{"formula": "thermal ALD of RuAl on Al-terminated RuAl(100) from Ru(acac)3, then Al(CH3)3", "case": "doses: 10 Pa for 2 s then 100 Pa for 10 s, with 5 s purges, acac: acetylacetonate", "xc": "a mean-field microkinetic model on r2SCAN+rVV10//rev-vdW-DF2 (worse than guessing on published processes)", "remark": "this model missed its lab check; the model has no sink for the precursor's carbon, so any that stays limits growth; saturation is unsure, as dense layers rebuild the surface; no growth of RuAl, with solid Al2O3 favoured; that may be false, as this functional puts deposition too far uphill; the co-reactant alone keeps depositing its own metal; not yet steady", "net Al loading per cycle at T = 300 °C [atoms/nm²]": 0.32, "net Ru loading per cycle at T = 300 °C [atoms/nm²]": 0.00}
{"formula": "thermal ALD of IrAl on Al/Ir-terminated IrAl(110) from Ir(acac)(CO)2, then Al(CH3)3, then H2", "case": "doses: 10 Pa for 2 s then 100 Pa for 10 s then 100 Pa for 10 s, with 5 s purges, acac: acetylacetonate", "xc": "a mean-field microkinetic model on RPBE//rev-vdW-DF2 (worse than guessing on published processes)", "remark": "this model missed its lab check; growth from the precursor alone may be false; the model has no sink for the precursor's carbon, so any that stays limits growth; self-limited growth, off the film's composition, with solid Al2O3 favoured", "net Al loading per cycle at T = 300 °C [atoms/nm²]": 0.0088, "net Ir loading per cycle at T = 300 °C [atoms/nm²]": 1.6}
{"formula": "thermal ALD recipe for NiAl that doses Ni(acac)2 first, Al(CH₃)₂Cl second and H₂ last onto (110)-oriented, Al/Ni-terminated NiAl", "case": "doses: 10 Pa for 2 s then 100 Pa for 10 s then 100 Pa for 10 s, with 5 s purges, acac: acetylacetonate", "xc": "a mean-field microkinetic model on optB88-vdW//rev-vdW-DF2 (worse than guessing on published processes)", "remark": "this model missed its lab check; the model has no sink for the precursor's carbon, so any that stays limits growth; saturation is unsure, as dense layers rebuild the surface; no growth of NiAl, with solid Al2O3 favoured; that may be false, as this functional puts deposition too far uphill", "net Al loading per cycle at T = 200 °C [atoms/nm²]": 0.064, "net Ni loading per cycle at T = 200 °C [atoms/nm²]": 0.10}